Computed values

Formula, Space group, Case, Method, Energy relative to the Pm order with 25% unlike pairs [meV/atom]
ordered WS1.25Se0.75, "Pm, no. 6", "Pm ordered phase, 46% dissimilar pairs", PET-OMAD-S+D3(BJ) (machine-learned potential), 0.747